a search for surface states (r²SCAN) predicts that pseudobrookite-type Sc2TiO5 (remark: may differ on a face or cut of like energy) has a calculated portion of the bandgap spanned by surface states of 0.26 eV, a calculated extent of occupied surface states into the band gap of 0.26 eV and a calculated extension of empty surface states into the gap from the conduction band edge of 0.00 eV.
a search for surface states (r²SCAN+rVV10) gives InAlSb2 in P-4m2 (face: (1 1 2)) a calculated portion of the bandgap spanned by surface states of 0.09 eV, a calculated extent of occupied surface states into the band gap of 0.00 eV and a calculated extension of empty surface states into the gap from the conduction band edge of 0.09 eV.